Simulation summary

Si vacancy near the SiO$_2$/4H-SiC(0001) and (000-1) interfaces, 1.3 Å from the SiO$_2$/4H-SiC(000$\bar{1}$) interface (C face, interface 2), on the SiC side, site bonded to 4 C
functional: TASK
remark: one site in one model; one charge is only metastable; the defect moves or rebonds away from this site; the same calculation in HSE06 missed its lab check
transition level above valence band of 4H-SiC (-1/-2): 3.25 eV

O vacancy near where Al$_2$O$_3$ meets the (0001) face of 4H-SiC, 0.5 Å into the amorphous Al2O3 from interface 2, the C face, (000-1), of 4H-SiC against Al2O3, at a site bonded to 1 Al + 1 C
functional: HISS
remark: one site in one model; not converged with the cell's size; the same calculation in HSE06 missed its lab check
transition level above valence band of 4H-SiC (0/-2): 1.98 eV